Calculated properties

formula & space group & method & mean interband ε2 from 800 to 2500 nm \\
\hline
Zn3PdIr2Zr3 & P-62m & r2SCAN & 44 \\
VRh4Zn2In & P4/mmm & r2SCAN & 29 \\
Al5Rh2Zr & I4/mmm & r2SCAN & 23 \\
ZnY4PSe2 & P2/m & r2SCAN & 22 \\
Sc3AlO & Cmcm & r2SCAN & 20 \\
CuLaAs2 & I4/mmm & r2SCAN & 16 \\
Cu2Ca2SrSi2 & R-3m & r2SCAN & 9.4 \\
Zr5SiSb2 & I4/mcm & r2SCAN & 37 \\